Calculated properties

Ca₃Sc₄O₉ (R3, #146) was studied in SevenNet-0+D3(BJ) (machine-learned potential) (remark: without LO-TO splitting), where its top zone-centre optical mode equals 697 cm⁻¹.
ordered CdBe₃S₂.₅Te₁.₅ (P3m1, #156) was studied in PBEsol, where its V/N equals 19.5 Å³ per atom.
Co₉InSn₂ (P4/mmm, #123) was studied in PBEsol, where its calculated VBM–CBM gap equals 0.00 eV.
CuSnSb₂ (I4̄2d, #122) (+1.5% equibiaxial strain in (001)) was studied in LDA, where its density of states within about 0.2 eV of the Fermi energy equals 0.510 states/eV per atom.
Cr₃WTi₂C₆ (C2/m, #12) (uniaxial [010] strain of -4.5%) was studied in r2SCAN, where its density of states within about 0.4 eV of the Fermi energy equals 0.408 states/eV per atom, its spin polarization near the Fermi level equals 37.20 %, its largest atomic spin magnetic moment equals 2.202 μ_B, its E(ε) − E(0) equals 28.27 meV/atom and its σ (uniaxial, tension positive) equals -20.66 GPa.
B4SbAsP2 (Pm) (+1.5% shear strain between [010] and [001]) was studied in GFN1-xTB (tight binding), where its effective mass of electrons equals 0.53 m_0.
LaTiFe₂Ge₂ (P3̄m1, #164) was studied in BEEF-vdW, where its heat of formation equals -0.55 eV atom⁻¹.
Within SevenNet-l3i5 (machine-learned potential), Nb₅Cr (Cmmm, #65) (ε_biax = +2% in the (001) plane, all other strains zero) is found to have an E(ε) − E(0) of 14.60 meV/atom and an avg. in-plane stress (+ = tension) of 6.457 GPa.